DFT results

[DFT-r2SCAN] Rh2PtAl in Cmmm, No. 65: ε1 at 633 nm = -12, optical dielectric constant (imaginary part, 633 nm) = 20
[DFT-r2SCAN] Sr2Pt4SnSb3 in P-4m2, No. 115: ε1 at 633 nm = -4.0, optical dielectric constant (imaginary part, 633 nm) = 14
[DFT-r2SCAN] BaAu6Si2 in P4/mmm, No. 123: ε1 at 633 nm = -3.4, optical dielectric constant (imaginary part, 633 nm) = 19
[DFT-r2SCAN] SrAu2GaAl in P4/nmm, No. 129: ε1 at 633 nm = -7.7, optical dielectric constant (imaginary part, 633 nm) = 17
[DFT-r2SCAN] Hf4SnC2Te in P-6m2: ε1 at 633 nm = -0.43, optical dielectric constant (imaginary part, 633 nm) = 13
[DFT-r2SCAN] ZrCu2Al5 in I4/mmm, No. 139: ε1 at 633 nm = 3.9, optical dielectric constant (imaginary part, 633 nm) = 25
[DFT-r2SCAN] Ba2NiCuAs2 in P-6m2, No. 187: ε1 at 633 nm = 6.4, optical dielectric constant (imaginary part, 633 nm) = 7.6
[r²SCAN+rVV10] Ba2Sn3Bi4 in P-1: ε1 at 633 nm = 0.30, optical dielectric constant (imaginary part, 633 nm) = 17
[DFT-r2SCAN] YZrCu4 in Pmmm, No. 47: ε1 at 633 nm = -15, optical dielectric constant (imaginary part, 633 nm) = 12
[DFT-r2SCAN] La5PdAg4 in P4/mmm, No. 123: ε1 at 633 nm = -1.0, optical dielectric constant (imaginary part, 633 nm) = 11
[DFT-r2SCAN] Ru2CuAl3 in Cmmm: ε1 at 633 nm = 2.3, optical dielectric constant (imaginary part, 633 nm) = 18
[DFT-r2SCAN] YFe2B2 in I4/mmm, No. 139: ε1 at 633 nm = 4.9, optical dielectric constant (imaginary part, 633 nm) = 16